* δ-NbH2: DFT (PBEsol) softest optical mode frequency at q = 0 (negative if unstable) 1120 cm-1, electron-phonon interaction constant lambda 0.396, electron mean free path at room temperature 7.556 nm